formula	space group	case	functional	remark	result
hexagonal CSi	P6_3mc	Si vacancy at the C core of the basal 90° Shockley partial, 4H polytype, Burgers vector 1/3⟨1-100⟩, line along ⟨11-20⟩, glide plane (0001), core structure: glide set, with the double-period reconstruction, one defect per 12.3 Å of line	r²SCAN	this method missed its lab check in Si; a neighbour fills the vacancy at the core or in the bulk	binding energy to the dislocation (positive = attractive) at a Fermi level 0.48 eV above the VBM 2.38 eV; binding energy to the dislocation (positive = attractive) at a Fermi level 2.4 eV above the VBM 2.55 eV
interstitial hydrogen at the coincidence boundary between RuAl(110) and the Si-terminated (111) surface of 3C-SiC	-	one solute atom per 1.64 nm², matched at 13:20 surface cells, rotated by 16.1°, SiC strained by 0.8% and -1.3%	r²SCAN	not checked against measurements; an idealized interface, with no sites tried inside the SiC	segregation energy at the most stable site, relative to an interstitial site in bulk RuAl (negative = favourable) -0.71 eV
non-crystalline In-Zn oxide of metal composition In:Zn = 1:3	-	Zn atom (neighbours O at 1.95, 1.98 and 2.01 Å; H at 1.78 and 1.86 Å; nearest metal Zn at 2.94 Å; 1.78 Å from the defect) at an O vacancy holding two H (charge +1; as two H on metals; the missing O was bonded to 1 In and 3 Zn; nearest metals Zn at 1.9 Å, Zn at 2.1 Å, Zn at 2.2 Å, In at 2.4 Å and Zn at 3.0 Å)	HSE06 on r2SCAN geometries	a learned potential made the glass; the structure isn't a minimum in HSE06; this form is never the stable one in HSE06	local s spin magnetization inside the PAW sphere -0.010 electrons; p spin population ρp inside the atom's PAW sphere -0.008 electrons; on-site d spin population (PAW sphere) 0.061 electrons
Cu2Cd Laves phase	P63/mmc	-	r²SCAN	not checked against measurements	AFS (sum of spin-up and spin-down) 32.2 Å⁻²; vF (Fermi-surface average) 9.51 ×10⁵ m/s; N(EF) 0.338 states/(eV atom)
bare MgO(100)	-	etch step *OH + *OH → *O + H2O(g) (H2O forming from OH and a neighbouring OH; once the site has reacted with 2 HBr), 1.41 nm² cell	r2SCAN+rVV10	the initial surface may have a lower form; the saddle covers only a later part of the step	zero-point correction to the activation barrier -0.05 eV
a shorted capacitor of wurtzite Al0.75Sc0.25N (0001) between Ti-ended TiB2(0001) electrodes	-	8 cation planes thick, ordered alloy with zigzag chains of the rarer cation, AlB2-type TiB2 strained to fit the film, abrupt single-domain model	RPBE on r2SCAN+rVV10 geometries	the same calculation in HSE06 missed its lab check; the electrode is strained by up to 6.8%	electron Schottky barrier height with polarization pointing away from the interface 1.08 eV; n-type SBH (polarization into the interface) 1.49 eV; hole Schottky barrier height with polarization pointing away from the interface 2.72 eV; p-type Schottky barrier with polarisation pointing towards the interface 2.32 eV
Pd(100) slab with a single Al-for-Pd substitution at 1.9 Å depth	-	-	rev-vdW-DF2	this method missed its lab check on pure metals	substitutional energy of Al at the Pd site (μ_Al and μ_Pd from the pure solids) -2.96 eV; solute segregation energy (zero at the corresponding site 3.9 Å deep, negative where this site is more stable) -0.11 eV
surface reaction CH3C(CH)NCHCHNC(CH)CH3_ads → CH3C(CH)NCHCHN_ads + CH3CCH_ads at the Al/Ni-terminated (110) surface of NiAl	-	-	optB88-vdW//rev-vdW-DF2	the same calculation in rev-vdW-DF2 missed its lab check	energy barrier for the surface reaction from the adsorbed initial state 1.44 eV
Si2N2O on Si(001)	-	O atom (bonded to 2 Si at 1.61 to 1.66 Å with an angle of 132°; 0.1 Å into the Si from the interface) in a stack	PBEsol ΔSCF on HSE06 geometries	atoms' shifts narrowly missed their lab check; one small model of the interface; includes this model's interface dipole	O 1s core-level shift with respect to the mean binding energy in the a-Si2N2O interior 0.18 eV; initial-state O 1s core-level shift with respect to the average line position inside the a-Si2N2O 0.57 eV; ΔBE(O 1s) from final-state screening (vs. a-Si2N2O interior average) -0.39 eV
HfZrO4	Pc	C on O's site, polar orthorhombic phase, Hf and Zr in alternate (001) planes, charge -2, on the O site with 2 Hf at 2.12 to 2.24 Å and 2 Zr at 2.15 to 2.26 Å, atom: O with 2 Hf at 2.10 to 2.16 Å and 1 Zr at 2.12 Å, 4.2 Å from the defect	HSE06 ΔSCF on r2SCAN geometries	such values missed their lab check	oxygen 1s core-electron binding energy minus its value at the same site in the defect-free lattice -0.52 eV; O 1s core-level binding energy shift relative to the average over O sites in the perfect crystal -0.76 eV
CO adsorbed on Ru(0001) with an I precoverage of 4.9 nm⁻²	-	1.02 nm² cell	optB88-vdW//rev-vdW-DF2	the same calculation in rev-vdW-DF2 missed its lab check on clean surfaces	adsorption energy, with more negative values meaning stronger binding -1.99 eV; ΔE_ads relative to the clean surface (positive = weaker adsorption) 0.00 eV
Zr adatom on suspended graphene with a 5-7 tilt grain boundary (misorientation angle 21.8°)	-	at the transition state for passing through	r2SCAN+rVV10	-	vertical distance from the sheet midplane 0.75 Å; q_Bader(Zr) 2.09 e; minimum Zr–C distance 2.08 Å; sheet distortion energy (E_dist) 11.62 eV